At the HSE06 level, Mg on Zr's site in HfZrO4 (P-1) (an ordered alloy) (remark: a charge may not be stable) shows a highest stable charge q of 2 e.
According to r2SCAN, an O atom (bonded to 2 In and 2 Ga at 1.87 to 2.55 Å) in amorphous InGaZnO4 of low density (5.53 g/cm³) (defect-free, quenched sample 1) (remark: such values missed their lab check; a learned potential made the glass; the sign means little, as η is near 1) has a ¹⁷O quadrupole coupling C_Q (eQV_zz/h) of -2.19 MHz and an EFG tensor asymmetry of 0.97.
At the LAK level, Cl-substituted O site in an a-Al$_2$O$_3$ stack with W(110) electrodes on both sides and 6.2 more O per square nanometre (1.8 Å from the electrode's outer plane at interface 1, at a site bonded to 1 Al + 3 W, 8.8×10¹³ per cm²) (remark: one site in one model; the defect moves or rebonds away from this site; unstable Bader basins) shows a number of electrons donated to the metal gate by the defect, Bader partitioning of 0.69 and a q$_B$(Cl), the net Bader charge of -0.76 e.
At the r2SCAN+rVV10 level, the reaction Si-O + H2O → Si-OH + H-O of one molecule with one Si-O bond in amorphous Si2N2O (at one 1.61 Å bond picked as typical, with the attacked Si bonded to 3 O and 1 N, and the leaving O to 2 Si at an angle of 122° to the bond) (remark: a learned potential made the glass; the attacked bond doesn't fully break) shows a zero-point vibrational energy (ZPVE) correction to the saddle-point energy relative to the free molecule and the gas-free glass of 0.04 eV.
According to ωB97X-D3(BJ), gaseous GeMe3(CH2tBu) (name: trimethyl(neopentyl)germane) has a shortest Ge–C bond length (central atom to ligand) of 1.957 Å, a longest center-to-ligand Ge–C distance of 1.967 Å, a minimum bond angle θ(C–Ge–C) of 106 ° and a largest ∠C–Ge–C of 115 °.
At the PW6B95-D3(BJ)//ωB97X-D3(BJ) level, the gas-phase ligand exchange GeCl4 + Zn(C2H5)2 → GeCl3CH2CH3 + Zn(C2H5)Cl (remark: not checked against measurements) shows a Δ$_r$H(298 K) of -124.9 kJ/mol.
At the rev-vdW-DF2//r2SCAN+rVV10 level, the previously adsorbate-free (-111) face of monoclinic-phase HfO$_2$ in which 10.7 oxygen atoms per nm² have been exchanged for sulfur (1.31 nm² cell) (remark: a rebuilt layer, which a real surface needn't reach) shows a vacuum level shift relative to the unmodified surface, referenced to the electrostatic potential deep in the slab of 1.04 eV.
According to spin-polarized r2SCAN+rVV10 on geometries relaxed without spin, (0001)-oriented wurtzite Al$_{0.67}$Sc$_{0.33}$N between shorted (111)-oriented platinum electrodes (8 cation planes thick, ordered alloy with zigzag chains of the rarer cation, fcc Pt strained to fit the film, abrupt single-domain model, with 1/3 N removed and 1/3 O added for each outermost cation at its top interface, polarized away from the top interface) (remark: the same calculation in HSE06 missed its lab check) has an electron barrier Φ$_e$ at the interface with negative bound polarization charge of 2.00 eV, an electron barrier height for polarization directed toward the interface of 2.21 eV, a hole SBH at the interface on the tail side of the polarization vector of 1.35 eV and a hole Schottky barrier height with polarization pointing toward the interface of 1.14 eV.
According to PBEsol + Boltzmann transport with a constant mean free path, W5Si3 (I4/mcm) (r2SCAN structure) (remark: the same calculation in r2SCAN missed its lab check) has an apparent carrier conc. n$_{Hall}$ at 295 K (from magnitude of avg. R$_H$) of 1.89 ×10²² cm⁻³ and a μ$_H$(295 K) per nm of mean free path of 2.16 cm²/(V s).
According to r2SCAN+rVV10//rev-vdW-DF2, the bond scission of adsorbed SiH$_2$Cl$_2$ that gives SiH$_2$Cl* and Cl* on tungsten (110) (remark: the same calculation in rev-vdW-DF2 missed its lab check; it probably has a faster way to split) has an intrinsic activation energy of the surface step, from the adsorbed reactant of 0.04 eV and an E$_{TS}$ relative to the gas-phase reactant of -3.12 eV.
At the r2SCAN+rVV10 on rescaled rev-vdW-DF2 geometries level, Ga_Ni in δ-Ni$_2$Si(100) (Ni-terminated, 0.7 Å below the surface) (axes b < a < c, Ga relaxes off the site) (remark: the same calculation in rev-vdW-DF2 missed its lab check on pure metals; reference state: a host atom moved far off its site) shows a solute segregation energy (zero at the corresponding site 3.8 Å deep, negative where this site is more stable) of -1.14 eV.
At the HSE06 on r2SCAN+rVV10 geometries level, hexagonal wurtzite GaN having Be on 6.25% of its cation sites and compensating vacancies on 2.08% of its N sites (stress-free, one quasi-random Ga45Be3N47 cell, uniform polarization reversal through the layered hexagonal structure) shows a theoretical energy band gap (at the transition state) of 1.6 eV.
According to B3LYP-D4/C-PCM with no outer waters, aqueous [Bi(C2H3O2)(H2O)6]²⁺ (dodecahedral, singlet, ligand bound by 2 carboxyl O; ligand, in any protonation state: acetate) has an O–H bond length of the H with the most positive partial charge of 0.972 Å, a zero-point vibrational energy (ZPVE) of 508.7 kJ/mol and a coordination number of bismuth of 8.
According to PBE0-D3(BJ), the gas-phase reaction Li(iPr-amd) + H2O → Li(OH) + HiPr-amd (iPr-amd: N,N'-diisopropylacetamidinato) (remark: not checked against measurements) has a ΔH$_{rxn}$ at 298 K of 39.6 kJ/mol and an entropy of reaction at 298 K and 1 bar of 13 J/(mol K).
According to unimolecular rate theory on PBE0-D3(BJ), gaseous Si(CH3)3(N(C(CH3)(NCH(CH3)2))(CH(CH3)2)) (10 Pa in 100 Pa of N2) (remark: the same calculation in ωB97M-V missed its lab check on main-group rates; faster routes may be missing) has a log10(k$_{max}$ / s⁻¹) for total one-step unimolecular decomposition at 100 °C, with k$_{max}$ an upper bound of -18.9, a log10(k$_{max}$ / s⁻¹) for total one-step unimolecular decomposition at 200 °C, with k$_{max}$ an upper bound of -11.8, a log10(k$_{max}$ / s⁻¹) for total one-step unimolecular decomposition at 300 °C, with k$_{max}$ an upper bound of -6.2, a log10(k$_{max}$ / s⁻¹) for total one-step unimolecular decomposition at 400 °C, with k$_{max}$ an upper bound of -2.2 and a T at which k$_{uni}$,max = 0.01 s⁻¹ (upper bound, all one-step unimolecular decomposition channels) of 405 °C.
At the r2SCAN+rVV10 level, the etch step (*O)3Si(CH3) + HCl(g) → (*O)2SiCl(CH3) + *OH (HCl breaking the Si-O back bond) on a-SiO$_2$ with 4.1 Si-CH$_3$ groups/nm² (at the Si that starts bonded to O at 1.62, O at 1.64, O at 1.67 and C at 1.85 Å, whose 1.62 Å bond breaks, 1.45 nm² cell) (remark: one patch of a glass that a learned potential made; one site of one small amorphous model; the saddle covers only part of the step) shows a Si-Cl distance at the transition state (a bond that the reaction forms) of 2.16 Å, a O-H distance at the transition state (a bond that the reaction forms) of 0.97 Å, a scissile Cl–H bond length in the transition structure of 2.67 Å and a scissile Si–O bond length in the transition structure of 2.25 Å.
At the binary-encounter-Bethe (BEB) theory on Hartree-Fock orbitals with an ωB97M-V threshold level, gaseous MoO2H (name: hydridodioxomolybdenum) (remark: not checked against measurements; Hartree-Fock's electronic state may differ from DFT's) shows a total electron-impact ionization cross section at 10 eV of 0.0372 Å², a total electron-impact ionization cross section at 12 eV of 0.155 Å², a total electron-impact ionization cross section at 15 eV of 0.619 Å², a total electron-impact ionization cross section at 20 eV of 2.13 Å², a total electron-impact ionization cross section at 30 eV of 4.38 Å² and a total electron-impact ionization cross section at 50 eV of 6.34 Å².
At the r2SCAN+rVV10 level, a surface Al atom (bonded to 4 O, and to C of the adsorbate; 1.7 Å below the adsorbate-free surface's top heavy atom) beside intact adsorbed 1,3-dimethylimidazol-2-ylidene on amorphous Al$_2$O$_3$ with 7.2 OH groups/nm² (coverage 0.90 per nm²) (remark: one small patch, and a learned potential made the glass; the surface is metastable, as it has a lower form) shows a min. Al-O bond distance of 1.84 Å, a longest Al–O bond length of 1.99 Å and an Al(surface)-C(adsorbate) bond distance of 2.09 Å.
At the HSE06 on r2SCAN geometries level, an O atom (bonded to 3 Ga at 1.88 to 1.91 Å) in amorphous oxide of Ga and Zn in the atomic ratio 2:1 (defect-free, quenched sample 2) (remark: such values missed their lab check; a learned potential made the glass) shows a ¹⁷O quadrupole coupling C_Q (eQV_zz/h) of 6.49 MHz.
At the rev-vdW-DF2 level, TiH* -> Ti* + H* on TiN(100) terminated by both N and Ti (remark: this method missed its lab check) shows an intrinsic activation energy of the surface step, from the adsorbed reactant of 1.09 eV.
According to binary-encounter-Bethe (BEB) theory on Hartree-Fock orbitals with an ωB97M-V threshold, gaseous Hf(MeCp)(NMe2)3 (name: tris(dimethylamido)(methylcyclopentadienyl)hafnium) (remark: not checked against measurements; Hartree-Fock's electronic state may differ from DFT's) has an electron-impact ionization rate constant (Maxwellian EEDF, T$_e$ = 2 eV) of 1.7e-15 m³/s, an electron-impact ionization rate constant (Maxwellian EEDF, T$_e$ = 3 eV) of 1e-14 m³/s, an electron-impact ionization rate constant (Maxwellian EEDF, T$_e$ = 5 eV) of 5.8e-14 m³/s and an electron-impact ionization rate constant (Maxwellian EEDF, T$_e$ = 10 eV) of 2.8e-13 m³/s.
At the HSE06//r2SCAN+rVV10 level, a rearranged fluorine-terminated β-Ga$_2$O$_3$(010) slab (terminal and bridging F) after HF adsorption at 4.4 molecules nm⁻² (1.37 nm² cell) (remark: a rebuilt layer, which a real surface needn't reach) shows an E$_{HOMO}$ of the slab's top half (vs. vacuum level) of -9.13 eV and a vacuum-referenced CBM projected on the upper half of the slab of -4.49 eV.
According to CCSD(T)//ωB97X-D3(BJ), the gas-phase dissociative ionization e⁻ + AlH2Et → AlH2⁺ + C2H5 + 2 e⁻ (remark: not checked against measurements) has a thermochemical threshold E$_{th}$(0 K) of 10.35 eV.
At the r2SCAN+rVV10 level, polar orthorhombic (Pca21) ZrO$_2$ with Ce on 6.25% of the cation sites ((001) film at +2% biaxial strain, one quasi-random Zr30Ce2O64 cell, single domain, axis 1 the long one and 3 along the polarization as counted from fluorite) (remark: not checked against measurements) shows a stiffness matrix element C44 of 80 GPa, a stiffness matrix element C55 of 65 GPa and a stiffness matrix element C66 of 95 GPa.
At the detailed balance with unit sticking on RPBE//rev-vdW-DF2 level, AlCl3 adsorbed on Al/Co-terminated CoAl(110) (remark: the same calculation in rev-vdW-DF2 missed its lab check on binding energies; some starts fell apart, so it may be short-lived) shows a common logarithm of the desorption rate coefficient k$_{des}$ in s⁻¹ at 200 °C of 6.6, a common logarithm of the desorption rate coefficient k$_{des}$ in s⁻¹ at 300 °C of 8.2 and a common logarithm of the desorption rate coefficient k$_{des}$ in s⁻¹ at 400 °C of 9.3.
At the optB88-vdW on rev-vdW-DF2 geometries level, an ordered monolayer of the phosphonic acid C11H25O3P (R-PO(OH)2 → RPO3H* + ½ H2, R = undecyl) on clean molybdenum (110) surface (4.09 molecules per nm², 2 per cell) (remark: not checked against measurements; noisy by about 0.05 eV) shows a work function of the bare surface of 4.86 eV.
According to HSE06 on r2SCAN+rVV10 geometries, rock salt Al0.75Sc0.25N with compensating vacancies on 4.17% of the cation sites and compensating vacancies on 4.17% of the N sites (stress-free, one quasi-random Al34Sc12N46 cell) (remark: the same calculation in r2SCAN+rVV10 missed its lab check) has an energy difference from the wurtzite phase, E − E$_{wurtzite}$ of 100.0 meV per formula unit.
At the transition-state theory on optB88-vdW//r2SCAN+rVV10 level, tricarbonyl(trimethylenemethane)ruthenium adsorbed on a full inhibitor layer of benzenethiol (bound by PhSH → C6H5* + S* + ½ H2; 1.9 per nm²), less one molecule per cell, on bare Ru(0001) (1.57 nm² cell, gas at 10 Pa) (remark: not checked against measurements; with estimated vibrations) shows a base-10 logarithm of the equilibrium fractional coverage of the intact adsorbate at 250 °C, without reactions of 0.0.
According to HSE06 ΔSCF on r2SCAN+rVV10 geometries, an O atom (in C5H6OZr; bonded to H and Zr, and to Zr of the surface) of the adsorbed product of the step (O)2Zr(C5H5)(NMe2)* + H2O → (O)2Zr(C5H5)(OH)* + HNMe2 (earlier: ZrCp(NMe2)3 binds at O-H and loses NMe2 as HNMe2, then the grafted group loses NMe2 as HNMe2 to another O-H) on hydroxylated monoclinic ZrO$_2$(-111) surface (4.5 bridging OH/nm²) (coverage 0.75 per nm²) (remark: its lab check passed, but had no case like this; the product may have lower forms) has an O 1s BE (vs. E$_{vac}$ of the adsorbate-free surface, one-point calibration to experiment) of 535.82 eV and a binding energy offset of the oxygen 1s photoemission peak from the substrate's own peak of 1.19 eV.
According to scalar-relativistic LDA, a free pair of neutral cadmium and antimony atoms (lowest electronic state found, head-on collision, by centre-of-mass energy) (remark: not checked against measurements) has a r$_{min}$(E = 1000 eV) of 0.722 Å and a r$_{min}$(E = 3000 eV) of 0.523 Å.
At the CCSD(T)//PBE0-D3(BJ) level, the gas-phase reaction VEt4 + H2O → VEt3(OH) + C2H6 (remark: not checked against measurements; the barrier from the reactants' complex may be much higher) shows a H$_{TS}$ − ΣH(separated reactants) at 298 K, one step of 27.6 kJ/mol.
According to a collision-limit estimate on PBE0-D3(BJ) with Lindemann falloff, the gas-phase reaction Si2Cl6 → SiCl2SiCl3 + Cl (remark: not checked against measurements) has a lg(k$_{upper}$ / s⁻¹) at 300 °C, 100 Pa of N$_2$ of -21.7.